According to HSE06, a sulfur–vacancy defect pair (S_As–V_Ga) in zinc-blende gallium monoarsenide (remark: another spin is within 0.1 eV) has a total magnetisation (charge state 0) of 2 μ_B.

According to HSE06, a hafnium–potassium defect pair (Hf_Si–K_i) in quartz (silicon(IV) oxide) (P3221, #154) has a total magnetisation (charge state +1) of 0 μ_B.

At the HSE06 level, O on N's site next to Zn on Al's site in wurtzite AlN (P63mc) shows a total magnetisation (charge state +1) of 1 μ_B and a total magnetisation (charge state 0) of 0 μ_B.

According to HSE06, a boron vacancy (V_B) in zinc-blende boron nitride (remark: v_B(-3) may not be converged) has a total magnetisation (charge state -3) of 0 μ_B.

According to HSE06, a lanthanum–titanium defect pair (La_Zr–Ti_Zr) in baddeleyite (zirconium(IV) oxide) (remark: the host may rearrange around La_Zr–Ti_Zr(+2)) has a total magnetisation (charge state +2) of 3 μ_B.

At the HSE06 level, Zn on In's site in bixbyite In2O3 (Ia-3) shows a total magnetisation (charge state 0) of 1 μ_B and a total magnetisation (charge state -1) of 0 μ_B.

According to HSE06, a lutetium–copper defect pair (Lu_Hf–Cu_i) in monoclinic hafnium(IV) oxide has a total magnetisation (charge state +2) of 0 μ_B, a total magnetisation (charge state +1) of 1 μ_B, a total magnetisation (charge state 0) of 0 μ_B and a total magnetisation (charge state -2) of 0 μ_B.

According to HSE06, Li on Ga's site next to S on N's site in wurtzite GaN (P63mc) has a total magnetisation (charge state +1) of 2 μ_B, a total magnetisation (charge state 0) of 1 μ_B and a total magnetisation (charge state -1) of 0 μ_B.